- KRb₃Ni₂O₄ (space group Amm2, No. 38): r2SCAN mean electron effective mass 7.30 electron masses
- FeAs<sub>4</sub> (space group C2/c): r2SCAN mean electron effective mass 0.49 electron masses
- In2Sc3AlN6 (space group Cm): RPBE mean electron effective mass 0.32 electron masses
- ordered Sc<sub>0.5</sub>Al<sub>0.5</sub>N (space group P-4m2): PBE mean electron effective mass 0.63 electron masses